Simulation summary

Calculations on Rb2LiCrI6 (P-3m1) with DFT-HSE06 yield a maximum atom-resolved spin moment of 3.223 μ_B.
With DFT-PBEsol, we obtain for LaCoSn4 (Cmcm) a ΔEf of -0.45 eV/atom.
With DFT-r2SCAN, we obtain for YRu4Pb6 (I-42m) (on the lattice of YRu4Sn6) a density of states within about 0.4 eV of the Fermi energy of 0.594 states/eV per atom.
With DFT-HSE06, we obtain for Mn2InTaO6 (R3) (remark: doubtful: differences from other cells or methods may come from unequal k-meshes, smearings or other settings) a maximum atom-resolved spin moment of 4.394 μ_B.